Formula & Symmetry & System & Functional & Result \\
\hline
KB6 & Pm-3m & - & rSCAN & calculated electronic band gap 0.0 eV \\
Rb2O8IBr & I-4m2 & pressure: 7.5 GPa & HSE06 & calculated Eg (direct) 4.729 eV \\
CdZr2Mo & P4/mmm & - & PBEsol & mean atomic volume 20 Å^3/atom \\
L12 TiPd3 & - & -3% biaxial strain parallel to (111) & HSE06 & calculated electronic band gap 0.0 eV \\
Hf3GeN & Cmcm & -0.8% biaxial strain in the (100) plane & r2SCAN & mean atomic volume 16 Å^3/atom \\
TiW2CrN4 & P3m1 & ordered P3m1 structure with 14% unlike-atom pairs & HSE06 & calculated electronic band gap 0.0 eV \\
WC-type VC & - & - & OFR2 & total magnetic moment per atom 0.4 Bohr magnetons per atom \\
Rb3RhH6 & Fm-3m & - & LDA & bulk modulus 29 GPa \\